According to r2SCAN+rVV10, at 0 K, by one route, tetragonal Li₂RbI₂Br (space group P-4m2, #115) has a P_sp of 0 μC/cm².
According to DFT (r2SCAN), monoclinic Al₄MgSiP₆ (space group P2₁, #4) has a theoretical E_gap of 2.0 eV.
At the DFT (r2SCAN) level, tetragonal Ni₆FeMn (space group P4/mmm, #123) shows a maximum local moment m_max of 3.57 Bohr magnetons, a saturation magnetisation μ_0M_s of 1.44 T, an absolute DOS spin polarization at E_F of 31 % and an energy of the lowest non-ferromagnetic order relative to the ferromagnetic state of 63 meV per magnetic atom.
At the r2SCAN+U level, monoclinic Mo₂Al₂BiSmO₁₂ (space group Pc, #7) shows a Young's modulus (Y) of 235 GPa.
According to DFT (r2SCAN), tetragonal TaY₄N₅ (space group I4, #79) has a bulk modulus of 167 GPa.
At the r2SCAN with the gap of HSE06, with independent particles level, tetragonal GaLaN₂ (space group I-42d, #122) shows a largest principal refractive index at 532 nm of 2.86.
According to hybrid DFT (HSE06), LiCu2TaTe4 (space group P-42m) has a magnetization M of 0.0 μ_B/atom.
According to G₀W₀@r2SCAN, rhombohedral Mo₂LiO₆ (space group R3, #146) has a G0W0/r2SCAN relative band narrowing at E_F of 5 %, an occupied band width W_occ (G0W0 starting from r²SCAN) of 0.74 eV and a quasiparticle renormalization factor Z at E_F from G₀W₀ on top of r²SCAN of 0.64.
At the DFT (r2SCAN) level, defect chalcopyrite In₂ZnTe₄ shows a high-frequency dielectric constant ε_∞ (r2SCAN) of 8.74.
At the DFT (r2SCAN) level, orthorhombic ZrSc₃N₄ (space group Cmmm, #65) shows a magnetization M of 0.0 μ_B/atom.
At the r2SCAN+rVV10 level, tetragonal Cd₂MgAs₂ (space group I4₁/acd, #142) shows a calculated density of 5.36 g/cm³, an energy above the lowest-energy combination of other phases of 3 meV per atom and an E_coh of 2.48 eV per atom.
According to DFT (r2SCAN), hexagonal FeTaB (space group P-62m, #189) has a formation energy per atom of -0.6 eV per atom.